Computed values

We ran r2SCAN on P_B substitutional defect at a 90° Shockley partial with As core in boron arsenide (BAs) (F-43m) (Burgers vector 1/6⟨112⟩, line along ⟨110⟩, glide plane (111), core structure: glide set, with the double-period reconstruction, one defect per 13.5 Å of line) and found that its distance between P and its closest neighboring atom at the core, charge -2 is 2.27 Å, its net atomic charge of P at the dislocation core from Löwdin population analysis, charge state -2 is 0.17 e, its separation between the most favourable binding site and the centre of the dislocation core in charge state -2 is 0.4 Å and its ΔV/V (Voronoi) of its most favorable site in the clean core (q = -2) is 1.9 %.
When W-site P at an edge dislocation with b ∥ ⟨100⟩ in tungsten (W) (Im-3m) (⟨100⟩(011) slip system, dislocation line along ⟨011⟩, one defect every 8.9 Å along the dislocation) is calculated with PBEsol, the nearest-neighbor distance of P at the dislocation core is 2.44 Å, the Löwdin charge on P at the dislocation core is -0.04 e, the lowest-energy site to core center distance is 1.7 Å and the ΔV/V (Voronoi) of its most favorable site in the clean core is -5.7 %.